Task: estimate the HSE06 with spin-orbit coupling, on the junction's k-mesh result for Ag3CuZnBeSi2Se7S [P1] (donors: 10, acceptors: 10, bias: 0.3).
Answer: calculated junction material's electronic gap including spin–orbit effects 2.25 eV